Simulation summary

1. one additional S atom incorporated in an amorphous MoN matrix, single cell, transition state limiting the easiest percolating path, nearest neighbors N 1.91 Å and Mo 2.31, 2.33, 2.33, 2.61, 2.90 Å, ZPE not included: PBEsol on rescaled r²SCAN geometries (remark: not checked against measurements; a most stable site has a host atom moved to another place, and a lower one may have been missed; for H in metallic glasses such barriers are mostly above the measured ones; a learned potential made the glass) activation energy for diffusion 3.56 eV
2. one additional Cl atom incorporated in an amorphous W64B20N16 matrix, no ZPVE, mean of per-cell values: RPBE on rescaled r²SCAN geometries (remark: not checked against measurements; a most stable site has a host atom moved to another place, and a lower one may have been missed; an unconverged hop may be higher; leaves out a cell with no converged saddle; for H in metallic glasses such barriers are mostly above the measured ones; a learned potential made the glass) activation energy for diffusion 4.32 eV
3. one additional O atom incorporated in an amorphous WN matrix, one supercell, top saddle on the easiest periodic (endless) path, surrounded by W at 2.02, 2.10, 2.16, 2.28 Å, no zero-point energy: r2SCAN (remark: not checked against measurements; one hop may have a higher saddle; an unconverged hop may be higher; for H in metallic glasses such barriers are mostly above the measured ones; a learned potential made the glass) activation energy for diffusion 2.64 eV
4. one additional Cl atom incorporated in an amorphous Mo2C matrix, no ZPVE, mean of per-cell values: RPBE on rescaled r²SCAN geometries (remark: not checked against measurements; a site's energy may be too low, if the glass itself settled; a most stable site has a host atom moved to another place, and a lower one may have been missed; an unconverged hop may be higher; the glass itself settled at a site, which makes this unsure; for H in metallic glasses such barriers are mostly above the measured ones; a learned potential made the glass) activation energy for diffusion 3.20 eV